Calculated properties

| Formula | System | Method | Remark | Result |
|---|---|---|---|---|
| CO adsorbed on Al/Ni-terminated NiAl(110) precovered with 5.3 Al(CH3) per nm² | 0.94 nm² cell | rev-vdW-DF2 | - | net Bader charge on the adsorbate -0.32 e; work function change on adsorption 0.11 eV; highest harmonic wavenumber of the adsorbate 1931 cm-1 |
| WOCl4 adsorbed on the clean W(110) surface | coverage 0.88 per nm², intact | r²SCAN+rVV10 | partly dissociated, with a bond stretched by over 18%; at best metastable, as a reacted form is lower in r2SCAN+rVV10 | net Bader charge on the adsorbate -1.97 e; work function change on adsorption 0.29 eV |
| CH3C(CH)OH/Mo(110) | - | rev-vdW-DF2 | - | net Bader charge on the adsorbate -0.98 e; work function change on adsorption (one adsorbate per 1.12 nm²) -0.47 eV; highest harmonic wavenumber of the adsorbate 3450 cm-1 |
| SF6 adsorption on Si(100)-2×1 with a single Cl on each atom of every dimer | coverage 0.85 per nm², intact | r²SCAN+rVV10 | - | net Bader charge on the adsorbate -0.01 e; vacuum level shift on adsorption -0.01 eV |